First-principles data

lutetium monoselenide (LuSe) (P6<sub>3</sub>/mmc), in the LuTe lattice; PBEsol; density of states within about 0.2 eV of the Fermi level: 0.383 states/eV per atom